First-principles data

1. ordered Ba<sub>0.5</sub>Sr<sub>0.5</sub>As<sub>2</sub>O<sub>6</sub> in P2/m: MACE-MPA-0 (machine-learned potential) G<sub>Hill</sub> 52.10 GPa, VRH-averaged elastic modulus E 134.0 GPa, Poisson's ratio from the Hill-averaged bulk and shear moduli 0.285, polycrystalline longitudinal sound velocity 5.966 km/s, transverse wave speed c<sub>T</sub> in a polycrystalline solid 3.269 km/s, Debye characteristic temperature from elastic data 455.1 K
2. Cd2AsBr in No. 156: optB88-vdW G<sub>Hill</sub> 6.44 GPa, VRH-averaged elastic modulus E 17.93 GPa, elastic stiffness coefficient c<sub>11</sub> 50.32 GPa, elastic stiffness coefficient c<sub>12</sub> 37.49 GPa, elastic stiffness coefficient c<sub>13</sub> 13.44 GPa, elastic stiffness coefficient c<sub>33</sub> 33.89 GPa
3. simple cubic tin: r²SCAN+rVV10 G<sub>Hill</sub> 18.71 GPa, VRH-averaged elastic modulus E 50.59 GPa, elastic stiffness coefficient c<sub>11</sub> 140.5 GPa, elastic stiffness coefficient c<sub>12</sub> 15.26 GPa, elastic stiffness coefficient c<sub>44</sub> 5.70 GPa, Poisson's ratio from the Hill-averaged bulk and shear moduli 0.352; vs measured: Sn (beta (white tin), I41/amd): Poisson's ratio 0.33; Sn (tetragonal, I41/amd): Young's modulus 49.9 GPa; Sn (β-Sn (white), I41/amd): shear modulus 19.9 GPa
4. calcium hexaboride in Pm-3m: MACE-MPA-0 (machine-learned potential) G<sub>Hill</sub> 56.53 GPa, VRH-averaged elastic modulus E 150.5 GPa, elastic stiffness coefficient c<sub>11</sub> 342.8 GPa, elastic stiffness coefficient c<sub>12</sub> 51.49 GPa, elastic stiffness coefficient c<sub>44</sub> 26.24 GPa, Poisson's ratio from the Hill-averaged bulk and shear moduli 0.331; vs measured: Young's modulus 451 GPa (298 K)
5. GaIn<sub>2</sub>P<sub>3</sub> in P3m1: MACE-MPA-0 (machine-learned potential) G<sub>Hill</sub> 31.02 GPa, VRH-averaged elastic modulus E 80.85 GPa, elastic stiffness coefficient c<sub>11</sub> 114.4 GPa, elastic stiffness coefficient c<sub>12</sub> 47.25 GPa, elastic stiffness coefficient c<sub>13</sub> 41.31 GPa, elastic stiffness coefficient c<sub>33</sub> 128.4 GPa
6. ordered Hg<sub>0.5</sub>Mg<sub>0.5</sub>Se<sub>0.5</sub>Te<sub>0.5</sub> in P4/mmm: PET-OMat-S (machine-learned potential) G<sub>Hill</sub> 24.00 GPa, VRH-averaged elastic modulus E 62.27 GPa, Poisson's ratio from the Hill-averaged bulk and shear moduli 0.297, polycrystalline longitudinal sound velocity 3.457 km/s, transverse wave speed c<sub>T</sub> in a polycrystalline solid 1.857 km/s, Debye characteristic temperature from elastic data 209.1 K
7. Sc3In2Al3N8 in Cm, Cm order with 67% unlike pairs: PET-OMAD-S+D3(BJ) (machine-learned potential) G<sub>Hill</sub> 103.8 GPa, VRH-averaged elastic modulus E 261.1 GPa, energy relative to the C2/m ordering with 33% unlike pairs 49.53 meV atom⁻¹, Poisson's ratio from the Hill-averaged bulk and shear moduli 0.258, polycrystalline longitudinal sound velocity 7.577 km/s, transverse wave speed c<sub>T</sub> in a polycrystalline solid 4.327 km/s
8. cubic perovskite cesium calcium bromide in Pm-3m: PBEsol G<sub>Hill</sub> 11.87 GPa, VRH-averaged elastic modulus E 30.24 GPa, elastic stiffness coefficient c<sub>11</sub> 50.08 GPa, elastic stiffness coefficient c<sub>12</sub> 8.45 GPa, elastic stiffness coefficient c<sub>44</sub> 8.00 GPa